Within rev-vdW-DF2, TiSn₃S₄Te₄ (C2) is found to have a near-Fermi-level density of states (DOS, window half-width ≈ 0.4 eV) of 0.420 states/eV per atom.